An O atom (bonded to 2 In and 1 Zn; 2.43 Å from the defect) at interstitial H (charge -1; as a hydroxyl; nearest metals Zn at 2.3 Å, In at 2.5 Å, In at 2.6 Å, In at 3.0 Å and Ga at 3.5 Å) in amorphous InGaZnO4 with a low mass density of 5.53 g cm⁻³ was studied in HSE06 on r2SCAN geometries (remark: such values missed their lab check; a learned potential made the glass; metals trap two of the electrons, and in HSE06 such forms are almost never as stable as charge +1; includes a lasting rearrangement of the glass; the sign means little, as η is near 1), where its ¹⁷O QCC (C_Q) equals -4.90 MHz.